## Zn2PN3 (Cmc21)
r²SCAN results
ΔHf: -0.5 eV/atom

## Sc2CoCuSn2 (Pmc2_1)
r²SCAN results
ΔHf: -0.5 eV/atom